Task: estimate the ωB97X-D3(BJ) result for the gas-phase TS connecting the reactants HfCl4 and HOSiH2OSiH2OH with the products Hf(OSiH2OSiH2OH)Cl3 and HCl (singlet path; path: direct proton transfer from the second OH; second reactant: a molecular model of a pair of neighbouring silanols; surface modeled: silica).
Answer: breaking Hf–Cl bond length 2.72 angstrom, MBO(Hf–Cl) for the breaking bond 0.46, H-O distance (shorter breaking bond) 0.97 Å, H-O Mayer bond order (shorter breaking bond) 0.90, H-O distance (longer breaking bond) 1.44 Å and H-O Mayer bond order (longer breaking bond) 0.19

Task: estimate the ωB97X-D3(BJ) result for gaseous HfCl(NH2)3 (name: triamidochlorohafnium).
Answer: d(Hf–Cl) 2.384 angstrom, center-to-ligand Hf-N separation 2.031 angstrom, angle Cl-Hf-N 112 deg and N–Hf–N angle 107 deg

Task: estimate the ωB97X-D3(BJ) result for gaseous HfCl2(NEtMe) (name: dichloro(ethylmethylamido)hafnium).
Answer: center-to-ligand Hf-Cl separation 2.357 angstrom, d(Hf–N) 2.003 angstrom, Cl–Hf–Cl angle 121 deg, smallest ∠(Cl–Hf–N) 117 deg and largest angle subtended at Hf by Cl and N 122 deg

Q: What does ωB97X-D3(BJ) give for the reactant complex of the gas-phase reaction HfCpCl3 + C6H5OH → Hf(OC6H5)CpCl2 + HCl (singlet; second reactant: a molecular model of a phenolic hydroxyl; surface modeled: an oxidised carbon mask, or a resist)?
A: The Hf-Cl internuclear distance for the bond broken in going from reactants to products is 2.44 angstrom, the hafnium-chlorine bond order from Mayer analysis for the bond that the reaction breaks is 0.88, the H-O internuclear distance for the bond broken in going from reactants to products is 0.97 angstrom, the hydrogen-oxygen bond order from Mayer analysis for the bond that the reaction breaks is 0.90, the Hf–O distance (bond formed in the reaction) is 2.40 angstrom and the Mayer bond index of the Hf-O bond that the reaction creates is 0.29.